{"formula": "NbNiSr2O6", "sg": "#87", "xc": "r²SCAN+U", "first-step weight loss due to O2 release [%]": 1.9}
{"formula": "Hg4Ti6Ta4O25", "sg": "C2", "xc": "r²SCAN+U", "first-step weight loss due to O2 release [%]": 2.2}
{"formula": "WCoRb2Te2O12", "sg": "#12", "xc": "r²SCAN+U", "first-step weight loss due to O2 release [%]": 0.9}
{"formula": "Ta3Cu6La3Ba6O25", "sg": "#47", "xc": "r2SCAN", "first-step weight loss due to O2 release [%]": 0.6}
{"formula": "CuPaO4", "sg": "I4/mcm", "xc": "r2SCAN", "first-step weight loss due to O2 release [%]": 1.3}
{"formula": "WAs2O7", "sg": "#1", "xc": "r²SCAN+U", "first-step weight loss due to O2 release [%]": 3.6}
{"formula": "W2MnRb6O12", "sg": "#12", "xc": "r²SCAN+U", "first-step weight loss due to O2 release [%]": 1.0}
{"formula": "ordered Cs4.5K1.5FeW2O12", "sg": "#164", "xc": "r²SCAN+U", "first-step weight loss due to O2 release [%]": 0.5}
{"formula": "WBiCsO6", "sg": "#74", "xc": "r²SCAN+U", "first-step weight loss due to O2 release [%]": 2.6}
{"formula": "Cu4La3BaO12", "sg": "#204", "xc": "r2SCAN", "first-step weight loss due to O2 release [%]": 0.8}
{"formula": "Sn8W8O33", "sg": "P1", "xc": "r²SCAN+U", "first-step weight loss due to O2 release [%]": 1.3}
{"formula": "K3PtO4", "sg": "P4/mmm", "xc": "r2SCAN", "first-step weight loss due to O2 release [%]": 2.1}
{"formula": "W2V2Bi4O17", "sg": "#1", "xc": "r²SCAN+U", "first-step weight loss due to O2 release [%]": 1.3}
{"formula": "Ag2CrO2", "sg": "P-3m1", "xc": "r2SCAN", "first-step weight loss due to O2 release [%]": 2.7}
{"formula": "Sr8MgFe4WO20", "sg": "P4/n", "xc": "r²SCAN+U", "first-step weight loss due to O2 release [%]": 0.4}
{"formula": "Sr4Co3TeO12", "sg": "R-3", "xc": "r²SCAN+U", "first-step weight loss due to O2 release [%]": 1.3}